| Crystal | Symmetry | Functional | Remark | Formation energy from the elements [eV/atom] |
|---|---|---|---|---|
| Cs2InBiI6 | R-3, no. 148 | PBEsol | - | -1.10 |
| CaAgGaTe3 | Cm, no. 8 | HSE06 | doubtful: it includes the strain energy of another functional's geometry | -0.74 |
| Mg2Zn3O5 | Cm, no. 8 | BEEF-vdW | - | -1.99 |
| LiLa2NbO6 | P2_1/c, no. 14 | LDA | doubtful: it includes the strain energy of another functional's geometry | -3.38 |
| Pb2CdSnSe4 | P2/m, no. 10 | HSE06 | - | -0.54 |
| ScSbSe | I4/mmm, no. 139 | r2SCAN-L | - | -1.08 |
| HfNb2N3 | P-6m2, no. 187 | BEEF-vdW | - | -1.24 |
| SrZrF6 | Fm-3m | PBEsol | - | -3.86 |
| Ag2HgSnS2Se2 | Fmm2, no. 42 | HSE06 | - | -0.32 |
| CdMg2STe2 | C222, no. 21 | r²SCAN | - | -0.92 |
| HgZn3S4 | P-43m, no. 215 | HSE06 | doubtful: it includes the strain energy of another functional's geometry | -0.74 |
| TaMoZn4 | F-43m, no. 216 | PBEsol | - | -0.10 |
| BSi2Sb | I-42d, no. 122 | LAK | doubtful: it includes the strain energy of another functional's geometry | 0.19 |
| MoAu3 | P6_3/mmc, no. 194 | PBEsol | - | 0.35 |
| SrWS4 | I4_1/a, no. 88 | PET-OMat-S (machine-learned potential) | - | -0.98 |
| LaZn3Si | P4mm, no. 99 | MACE-MPA-0 (machine-learned potential) | - | -0.40 |